First-principles data

Crystal  Symmetry  System  Functional  Remark  Result
ZrHfO4  Pc  Ga-N pair (Ga_Hf–N_O), an ordered alloy, in its lowest form at each charge  HSE06  the supercell may bias an open shell's anisotropy; its two charges lie on unlike sites or axes; it may have changed its form; not checked against measurements  transition level above the valence band top at +2% biaxial strain in the (001) plane (+1/-2) 2.381 eV
4H-SiC  P63mc  Si on C's site next to a vacancy of C, in its lowest form at each charge  HSE06  its two charges lie on unlike sites or axes; a charge isn't stable at this strain; not checked against measurements  transition level above the valence band top at +2% biaxial strain in the (001) plane (+1/0) 1.118 eV
beta-Ga2O3  C2/m  Sn-Zn pair (Sn_Ga–Zn_Ga), in its lowest form at each charge  HSE06  the supercell may bias an open shell's anisotropy; its two charges lie on unlike sites or axes; a charge isn't stable at this strain; not checked against measurements  transition level above the valence band top at +2% biaxial strain in the (001) plane (+1/0) 0.433 eV
rhombohedral LaAlO3  R-3c  Sn on Al's site, in its lowest form at each charge  HSE06  rough, as the host's stress is far from linear; it may have changed its form; not checked against measurements  transition level above the valence band top at +2% biaxial strain in the (001) plane (+1/-1) 4.806 eV